{"formula": "Cs2 I6 Li1 Sc1", "sg": "P-3m1", "xc": "r²SCAN+rVV10", "mean on site force constant (Cs) [N/m]": 14, "mean on site force constant (Li) [N/m]": 21, "mean on site force constant (Sc) [N/m]": 106, "mean on site force constant (I) [N/m]": 46}
{"formula": "Gd2 Ge1 O5", "sg": "C2/c", "xc": "r2SCAN meta-GGA", "mean on site force constant (Gd) [N/m]": 222, "mean on site force constant (Ge) [N/m]": 600, "mean on site force constant (O) [N/m]": 216}
{"formula": "Al1 Cr4 Cu1 Se8", "sg": "F-43m", "xc": "r2SCAN meta-GGA", "mean on site force constant (Cu) [N/m]": 65, "mean on site force constant (Al) [N/m]": 150, "mean on site force constant (Cr) [N/m]": 171, "mean on site force constant (Se) [N/m]": 139}
{"formula": "B4 Bi2 Cu5 O14", "sg": "P-1", "xc": "r2SCAN meta-GGA", "mean on site force constant (Bi) [N/m]": 210, "mean on site force constant (Cu) [N/m]": 234, "mean on site force constant (B) [N/m]": 615, "mean on site force constant (O) [N/m]": 312}
{"formula": "B1 H4 N1 O8 P2 Zn1", "sg": "P-1", "xc": "r2SCAN meta-GGA", "mean on site force constant (N) [N/m]": 1038, "mean on site force constant (H) [N/m]": 262, "mean on site force constant (Zn) [N/m]": 200, "mean on site force constant (B) [N/m]": 489, "mean on site force constant (P) [N/m]": 1043, "mean on site force constant (O) [N/m]": 394}
{"formula": "Cu1 F6 Rh1 Zn1", "sg": "P42nm", "xc": "r2SCAN meta-GGA", "mean on site force constant (Cu) [N/m]": 103, "mean on site force constant (Zn) [N/m]": 144, "mean on site force constant (Rh) [N/m]": 481, "mean on site force constant (F) [N/m]": 108}
{"formula": "O5 Ta1 V1", "sg": "P21/c", "xc": "r2SCAN meta-GGA", "mean on site force constant (Ta) [N/m]": 464, "mean on site force constant (V) [N/m]": 792, "mean on site force constant (O) [N/m]": 246}
{"formula": "Hf1 In1 O6 Ta1", "sg": "P-31c", "xc": "r2SCAN meta-GGA", "mean on site force constant (In) [N/m]": 198, "mean on site force constant (Hf) [N/m]": 381, "mean on site force constant (Ta) [N/m]": 496, "mean on site force constant (O) [N/m]": 220}
{"formula": "H5 Rb3 Zn1", "sg": "I4/mcm", "xc": "r2SCAN meta-GGA", "mean on site force constant (Rb) [N/m]": 27, "mean on site force constant (Zn) [N/m]": 166, "mean on site force constant (H) [N/m]": 50}
{"formula": "MnSn2O6", "sg": "P42/mnm", "xc": "r²SCAN+U", "mean on site force constant (Mn) [N/m]": 423, "mean on site force constant (Sn) [N/m]": 417, "mean on site force constant (O) [N/m]": 243}
{"formula": "P1 Rh1 Te1", "sg": "Pbca", "xc": "r2SCAN meta-GGA", "mean on site force constant (Rh) [N/m]": 242, "mean on site force constant (P) [N/m]": 205, "mean on site force constant (Te) [N/m]": 190}
{"formula": "BaAg2GeSe2S2", "sg": "C2", "xc": "r²SCAN+rVV10", "mean on site force constant (Ag) [N/m]": 51, "mean on site force constant (Ba) [N/m]": 61, "mean on site force constant (Ge) [N/m]": 238, "mean on site force constant (Se) [N/m]": 114, "mean on site force constant (S) [N/m]": 119}
{"formula": "K5 Te3", "sg": "I4/m", "xc": "r²SCAN+rVV10", "mean on site force constant (K) [N/m]": 27, "mean on site force constant (Te) [N/m]": 48}
{"formula": "PbS2", "sg": "I4/mcm", "xc": "r2SCAN meta-GGA", "mean on site force constant (Pb) [N/m]": 41, "mean on site force constant (S) [N/m]": 111}
{"formula": "O3 Rb1 V1", "sg": "Pbcm", "xc": "r2SCAN meta-GGA", "mean on site force constant (Rb) [N/m]": 36, "mean on site force constant (V) [N/m]": 799, "mean on site force constant (O) [N/m]": 253}
{"formula": "Ge1 O6 Pd2", "sg": "C2/m", "xc": "r²SCAN+rVV10", "mean on site force constant (Pd) [N/m]": 647, "mean on site force constant (Ge) [N/m]": 364, "mean on site force constant (O) [N/m]": 258}
{"formula": "rhombohedral Ca3SiO5", "sg": "R3m", "xc": "r2SCAN meta-GGA", "mean on site force constant (Ca) [N/m]": 140, "mean on site force constant (Si) [N/m]": 735, "mean on site force constant (O) [N/m]": 238}
{"formula": "SiTe2", "sg": "I-42d", "xc": "r²SCAN+rVV10", "mean on site force constant (Si) [N/m]": 184, "mean on site force constant (Te) [N/m]": 109}
{"formula": "Mn3 Rh1 S6", "sg": "R-3", "xc": "r2SCAN meta-GGA", "mean on site force constant (Mn) [N/m]": 125, "mean on site force constant (Rh) [N/m]": 169, "mean on site force constant (S) [N/m]": 117}
{"formula": "Ca2GaIrO6", "sg": "P21/c", "xc": "r2SCAN meta-GGA", "mean on site force constant (Ca) [N/m]": 123, "mean on site force constant (Ga) [N/m]": 218, "mean on site force constant (Ir) [N/m]": 660, "mean on site force constant (O) [N/m]": 189}
{"formula": "La2Ni2O5", "sg": "P42/m", "xc": "r²SCAN+U", "mean on site force constant (La) [N/m]": 203, "mean on site force constant (Ni) [N/m]": 302, "mean on site force constant (O) [N/m]": 180}
{"formula": "PdSeO3", "sg": "Pnma", "xc": "r2SCAN meta-GGA", "mean on site force constant (Pd) [N/m]": 312, "mean on site force constant (Se) [N/m]": 477, "mean on site force constant (O) [N/m]": 239}
{"formula": "Au1 In1 S1", "sg": "P21/c", "xc": "r2SCAN meta-GGA", "mean on site force constant (Au) [N/m]": 132, "mean on site force constant (In) [N/m]": 132, "mean on site force constant (S) [N/m]": 127}
{"formula": "ilmenite CdSnO3", "sg": "R-3", "xc": "r2SCAN meta-GGA", "mean on site force constant (Cd) [N/m]": 135, "mean on site force constant (Sn) [N/m]": 410, "mean on site force constant (O) [N/m]": 197}